According to r2SCAN+rVV10, a shorted capacitor of wurtzite AlN (0001) between CoAl(110) electrodes (8 cation planes thick, CsCl-type CoAl strained to fit the film, abrupt single-domain model, polarized from bottom to top, with one N vacancy in the outermost layer at the top interface, one per 42 Å², neutral cell) (remark: not checked against measurements) has a number of electrons that the defect gives the bottom electrode's own atoms (Bader) of -0.13 and a number of electrons that the defect gives the top electrode's own atoms (Bader) of 0.48. At the r2SCAN+rVV10 on r2SCAN geometries level, the recoil ejection of S from the surface of clean Mo(110) surface after addition of 3.6 S/nm² (outermost S atom with 4 S-Mo bonds to the surface, recoil along the outward surface normal, 0.84 nm² cell, 0 K) (remark: the same calculation in r2SCAN missed its lab check on differences between elements' cohesive energies) shows a frozen-atom removal energy (to take neutral S far away with every atom frozen) of 6.79 eV.